Computed values

Q: What does vdW-DF3-opt2 give for monoclinic Si2GeC [C2/m, No. 12] (remark: doubtful: it includes the strain energy of another functional's geometry)?
A: The ΔE_mix vs. C2/m SiGe and C2/m SiC is 110.2 meV atom⁻¹.

Task: estimate the r2SCAN+SOC result for monoclinic Si4Ge3C [Cm, No. 8] (remark: doubtful: it includes the strain energy of another functional's geometry).
Answer: ΔE_mix vs. C2/m SiGe and C2/m SiC 153.0 meV atom⁻¹